We ran rev-vdW-DF2 on orthorhombic RuB2 (under biaxial strain of +1% in the (100) plane) and found that its density of states within about 0.2 eV of the Fermi energy is 0.214 states/eV per atom, its strain energy per atom is 3.504 meV/atom and its average of the two in-plane principal stresses (tension taken as positive) is 6.465 GPa. We ran SCAN on the palladium boride Pd2B [Pnnm, No. 58] (under biaxial strain of -1.2% in the (100) plane) and found that its density of states within about 0.2 eV of the Fermi energy is 0.255 states/eV per atom. When Sc2ZrAl6 intermetallic [P6/mmm, No. 191] is calculated with WC, the density of states within about 0.2 eV of the Fermi energy is 0.347 states/eV per atom. When Y2PtNi intermetallic [P4/mmm, No. 123] is calculated with r²SCAN, the density of states within about 0.2 eV of the Fermi energy is 0.609 states/eV per atom, the directionally averaged bare plasma frequency is 6.318 eV, the Drude plasma frequency for light polarized in the basal plane is 6.363 eV, the unscreened plasma frequency along c is 6.228 eV, the directionally averaged resistivity–mean free path product is 8.987 10⁻¹⁶ Ω m² and the in-plane ρλ product is 8.814 10⁻¹⁶ Ω m².